First-principles data

Q: What does PBEsol+DMFT give for LiInMn4Rh6 in I4/mmm?
A: The largest paramagnetic-state d-shell local moment at long times is 3.790 μB and the largest instantaneous d-shell magnetic moment is 3.926 μB.

Task: estimate the PBEsol+DMFT result for ScCoFeGe₂ in No. 119.
Answer: largest paramagnetic-state d-shell local moment at long times 0.322 μB and largest instantaneous d-shell magnetic moment 1.749 μB